Calculated properties

compound  symmetry  method  bulk modulus [GPa]
Ga2Co3Fe  No. 123  PET-OMat-S (machine-learned potential)  174
CrW6Mo2  No. 71  PET-OMat-S (machine-learned potential)  276
MoCr8  I4/mmm  PET-OMat-S (machine-learned potential)  207
LuRa2SbO6  No. 225  PET-MAD-S 1.6 (machine-learned potential)  121
Ba2STe  Pmmn  PET-OMAD-S (machine-learned potential)  37
CuTlS  No. 129  DFT (LDA)  41
chalcopyrite zinc germanium diarsenide  No. 122  DFT-PBEsol  68
NiRh8  No. 139  MACE-MPA-0 (machine-learned potential)  278